| Compound | Theory | Remark | Thermochemical threshold at 0 K [eV] |
|---|---|---|---|
| dissociation of an isolated WCl2Br3 molecule into WCl2Br2 and Br⁻ upon capture of a free electron | ωB97M-V//ωB97X-D3(BJ) | not checked against measurements | -1.37 |